At the r2SCAN+rVV10 level, the reaction Si-N + H2O → Si-OH + H-N of one molecule with one Si-N bond in Si-rich a-SiN:H with 13 at.% H (Si₅₂N₅₆H₁₆ model) (at one 1.81 Å bond picked for a low product, with the attacked Si bonded to 1 H, 2 N and 1 Si, and the leaving N to 3 Si at angles of 107° and 133° to the bond) (remark: this method missed its lab check on reaction energies; the glass is a bond-switching model; includes a lasting rearrangement of the glass) shows a ΔEr with respect to the isolated gas molecule and the empty glass host (exothermic if < 0) of -1.29 eV.
According to scalar-relativistic ωB97M-V, a pair of neutral Kr and Lu atoms in vacuum (lowest-lying state found, central collision (b = 0), energy in the centre-of-mass frame) (remark: not checked against measurements) has a distance of closest approach r0 at E = 1000 eV of 0.679 angstrom and a distance of closest approach r0 at E = 3000 eV of 0.501 angstrom.
According to r2SCAN on r2SCAN+rVV10 geometries, an m-Hf₀.₅Zr₀.₅O₂ (1̄01) slab in vacuum (P21/c, 8 cation layers) (layered Hf/Zr ordering, 5 adsorbed H₂O per face, 35 Å² surface cell) (remark: the same calculation in r2SCAN+rVV10 missed its lab check) has a γ_surf (mean of both faces, relative to the crystal and free H2O at 0 K) of -0.84 J/m2 and a mean H₂O uptake energy per molecule, relative to the adsorbate-free film (negative if downhill) of -1.034 eV.
According to r2SCAN, an O atom (bonded to 1 In and 3 Zn at 1.93 to 2.15 Å) in amorphous In-Zn-O with In:Zn = 1:3 (quenched structure 1, no defects) (remark: such values missed their lab check; a learned potential made the glass) has a ¹⁷O quadrupolar coupling constant C_Q of 1.77 MHz and a η (EFG) of 0.75.
At the optB88-vdW//rev-vdW-DF2 level, the reaction Ru(EtCp)(dmpd)* + O* → Ru(cyclo[C(CHCH3)CHCHCHCH])(dmpd)* + OH* on Ru(0001) (dmpd: 2,4-dimethylpentadienyl) (remark: the same calculation in rev-vdW-DF2 missed its lab check; an adsorbed state has a lower form, perhaps behind a barrier; no saddle, and the path may rise further) shows a proposed-path barrier height with the reactants adsorbed far apart as the zero of energy of 1.43 eV.
At the r2SCAN+rVV10 level, the reaction O-H* + MoO2Cl2 → O-MoO2Cl* + HCl (first ligand exchange) on GaN(0001), with OH on three in four of the top Ga atoms and H2O on the rest (in-plane supercell area 1.05 nm²) (remark: not checked against measurements; other bonds change too; the polar slab has an unscreened field) shows an E_ads before reaction (negative = bound) of -1.36 eV, a ΔE_rxn from the separated reactants to the separated products of -0.20 eV, an energy change from separated reactants to products still adsorbed on the surface of -0.61 eV and an energy needed to release the adsorbed product into the gas phase of 0.41 eV.
According to optB88-vdW//rev-vdW-DF2, chd adsorbed on Si-terminated tetragonal WSi2(112) (chd: 1,3-cyclohexadiene) (remark: the same calculation in rev-vdW-DF2 missed its lab check) has an E_ads (negative if bound) of -2.14 eV and a formation energy referenced to gas-phase CH₄ and H₂ of 4.37 eV.
According to r2SCAN+rVV10, a capacitor at V = 0 (film: wurtzite AlN (0001), both electrodes: IrO₂ (101) with O termination) (8 cation planes thick, rutile IrO2 strained to fit the film, single domain, polarized from bottom to top, with one N moved from the film's outermost layer into the electrode at the bottom interface, one per 50 Å², neutral cell, planes counted from the interface that the polarization points away from) (remark: not checked against measurements; an electrode reconstructed; the vacancy moved or changed its form; the defect is spread over several sites) has an average Bader charge of the cations in cation plane 1 of 2.42 e, an average Bader charge of the cations in cation plane 2 of 2.40 e, an average Bader charge of the cations in cation plane 3 of 2.40 e, an average Bader charge of the cations in cation plane 4 of 2.40 e, an average Bader charge of the cations in cation plane 5 of 2.40 e and an average Bader charge of the cations in cation plane 6 of 2.40 e.